Computed values

| Formula | Space group | System | Theory | Remark | Result |
|---|---|---|---|---|---|
| Be3Se2S | C2/m | - | sX-LDA | doubtful | electron effective mass 0.47 m_0 |
| cation-ordered rock-salt Li3NbO4 | - | Ge substituting for Nb (Ge_Nb), sublattice concentration 1/4 | LDA+U | - | total magnetic moment per cell 1 μB; maximum local spin moment 0.215 μB |
| CaZn2O3 | P3m1, #156 | Fe substituting for Zn (Fe_Zn) (site 2 of 2), sublattice concentration 1/8 | DFT-PBEsol | - | energy of substitution 1.4 eV |
| Hf2CrN3 (010) | Immm, #71 | 8.9 Å slab | PBEsol+DMFT | - | largest lasting magnetic moment of any d shell in the paramagnetic regime 3.731 μB; largest unscreened (instantaneous) d-shell local moment 3.843 μB |
| Cs2CaCdI6 | - | (10-10) film, ca. 7 Å thick, outermost iodine exchanged for bromine | TASK | - | E_vac − E_CBM 1.6 eV |
| Ni5SnAs2 | - | (001) film, thickness ≈ 11 Å, indices referred to the ordered cell, Bi substituted for the outermost As | MS1 | - | N(E) within ~0.2 eV of EF 0.591 states/eV per atom |
| TlHgAsS3 | Cmce, #64 | - | DD-r²SCANH | - | calculated largest spacing between adjacent energy levels near the Fermi level 2.342 eV; calculated highest occupied to lowest unoccupied eigenvalue gap 2.342 eV |
| CsPdTe (010) | C2/m, #12 | 4.6 Å slab | DFT (LDA) | - | E_vac − E_CBM 3.1 eV |
| TiNbMo6 | Amm2, #38 | neutral H interstitial defect (H_i), supercell of 32 atoms | DFT-r2SCAN | - | N(E) within ~0.4 eV of EF 0.571 states/eV per atom |
| HfGeN2O (010) | Cc, #9 | 6.2 Å slab | MACE-MPA-0 (machine-learned potential) | doubtful: the cells may differ in a second way, such as a distortion that only some of them made, so their differences needn't come from the stated change | γ_surf 1.0 J/m² |
| Cu12AlGe3 | Im-3m | - | DFT-r2SCAN | - | N(E) within ~0.4 eV of EF 0.296 states/eV per atom; ΔE_mix vs. Pm-3m Cu3Ge and Pm-3m Cu3Al 4.808 meV/atom |
| Co2PtNi2Al5 | P4/mmm, #123 | - | DFT-r2SCAN | - | mean atomic volume 12 Å³ per atom |
| HfP2S6 | Fdd2 | - | r²SCAN+D3(BJ)-ATM | - | calculated largest spacing between adjacent energy levels near the Fermi level 2.637 eV; calculated highest occupied to lowest unoccupied eigenvalue gap 2.637 eV |
| Al3 In2 N5 | R3m | In-site Er (site 2 of 2), 1 in 6 | HISS | doubtful | calculated largest spacing between adjacent energy levels near the Fermi level 2.992 eV; calculated highest occupied to lowest unoccupied eigenvalue gap 2.992 eV |
| NbCoNiAl (110) | F-43m, #216 | 6.3 Å slab | PBEsol+DMFT | - | largest lasting magnetic moment of any d shell in the paramagnetic regime 0.276 μB; largest unscreened (instantaneous) d-shell local moment 1.778 μB; quasiparticle mass enhancement 1/Z 1.360 |
| ScZrGe4 (010) | Amm2, #38 | 7.6 Å slab | DFT-r2SCAN | - | N(E) within ~0.2 eV of EF 0.657 states/eV per atom |
| YCu4Zn2 | I4/mmm, #139 | - | PET-MAD-S 1.6 (machine-learned potential) | - | C44 33.42 GPa; Poisson's ratio (Voigt–Reuss–Hill average) 0.322; longitudinal wave velocity of the polycrystalline aggregate 4.452 km s⁻¹; transverse elastic wave velocity in the polycrystal 2.282 km s⁻¹; elastic Debye temperature θD 312.4 K |
| MgCd5S4Te2 | Cm, #8 | neutral Te interstitial (Te_i), supercell of 36 atoms | PBEsol+D3(BJ) | - | calculated largest spacing between adjacent energy levels near the Fermi level 0.702 eV; calculated highest occupied to lowest unoccupied eigenvalue gap 0.702 eV |
| delafossite CuAlO2 | R-3m, #166 | H substituting for O (H_O), sublattice concentration 1/14 | r²SCAN+D3(BJ)-ATM | - | energy of substitution 6.4 eV |
| CdInGaSe2Te2 | C2, #5 | neutral Te vacancy (V_Te), supercell of 35 atoms | DFT-HSE06 | - | calculated largest spacing between adjacent energy levels near the Fermi level 1.817 eV; calculated highest occupied to lowest unoccupied eigenvalue gap 1.817 eV |
| RhNi3 (111) | Pm-3m, #221 | 6.2 Å slab | DFT-HSE06 | - | N(E) within ~0.2 eV of EF 0.243 states/eV per atom; spin polarisation near the Fermi level -15.11 %; maximum local spin moment 1.142 μB |
| AgCuHgSnTe4 | I-4, #82 | neutral Sn vacancy (V_Sn), supercell of 32 atoms | DFT-r2SCAN | - | mean outward relaxation of the nearest neighbours around the defect -0.308 Å; max. displacement of host atoms 0.415 Å |
| Cs2PdH4 (100) | P4_2/mnm, #136 | 6.1 Å slab | BEEF-vdW | doubtful: it includes the strain energy of another functional's geometry | γ_surf 0.2 J/m² |
| SnSi6C2Ge5 | P1, #1 | neutral C vacancy (V_C) (next to 3 Si and 1 Sn), 28-atom cell, μi = μi(pure element) | PET-MAD-S 1.6 (machine-learned potential) | - | defect formation energy -0.5 eV |